First-principles data

Al adatom on W(110) by transition-state theory on r²SCAN+rVV10 (remark: this method missed its lab check on barriers) → single-path hopping rate in the most favorable direction at 25 °C 400 s⁻¹, single-path hopping rate in the most favorable direction at 100 °C 43000 s⁻¹, single-path hopping rate in the most favorable direction at 250 °C 8.7e+06 s⁻¹, single-path hopping rate in the most favorable direction at 400 °C 1.7e+08 s⁻¹
isolated Cu adatom on 2 ML of pseudomorphic Pd on Mo(110) by transition-state theory on r²SCAN+rVV10 (remark: not checked against measurements; the adatom is partly embedded, or the surface buckles under it; probably depends on the cell's size; the added element's arrangement is assumed) → single-path hopping rate in the most favorable direction at 25 °C 21000 s⁻¹, single-path hopping rate in the most favorable direction at 100 °C 950000 s⁻¹, single-path hopping rate in the most favorable direction at 250 °C 7.3e+07 s⁻¹, single-path hopping rate in the most favorable direction at 400 °C 8.2e+08 s⁻¹
P adatom on Ir(111) by transition-state theory on r²SCAN+rVV10 (remark: this method missed its lab check on barriers) → single-path hopping rate in the most favorable direction at 25 °C 2600 s⁻¹, single-path hopping rate in the most favorable direction at 100 °C 190000 s⁻¹, single-path hopping rate in the most favorable direction at 250 °C 2.7e+07 s⁻¹, single-path hopping rate in the most favorable direction at 400 °C 4.1e+08 s⁻¹
a single Ru adatom on Cu(111) with a quarter monolayer of O by transition-state theory on r²SCAN+rVV10 (remark: not checked against measurements; the adatom is metastable, as it's lower once it enters or rearranges the surface; a lower route may have been missed; the added element's arrangement is assumed) → single-path hopping rate in the most favorable direction at 25 °C 1.4e-09 s⁻¹, single-path hopping rate in the most favorable direction at 100 °C 3.5e-05 s⁻¹, single-path hopping rate in the most favorable direction at 250 °C 3.8 s⁻¹, single-path hopping rate in the most favorable direction at 400 °C 2400 s⁻¹
single Mo adatom on the Co_0.75Sb_0.25 top layer of Co(0001) by transition-state theory on RPBE (remark: not checked against measurements; the adatom is metastable, as it's lower once it enters or rearranges the surface; the added element's arrangement is assumed) → single-path hopping rate in the most favorable direction at 25 °C 7200 s⁻¹, single-path hopping rate in the most favorable direction at 100 °C 360000 s⁻¹, single-path hopping rate in the most favorable direction at 250 °C 3e+07 s⁻¹, single-path hopping rate in the most favorable direction at 400 °C 3.6e+08 s⁻¹
single Ru adatom on a pseudomorphic Au bilayer on Ru(0001) by transition-state theory on PBEsol with r²SCAN+rVV10's prefactor (remark: not checked against measurements; the adatom is metastable, as it's lower once it enters or rearranges the surface; the added element's arrangement is assumed) → single-path hopping rate in the most favorable direction at 25 °C 1.9e+07 s⁻¹, single-path hopping rate in the most favorable direction at 100 °C 2e+08 s⁻¹, single-path hopping rate in the most favorable direction at 250 °C 2.9e+09 s⁻¹, single-path hopping rate in the most favorable direction at 400 °C 1.3e+10 s⁻¹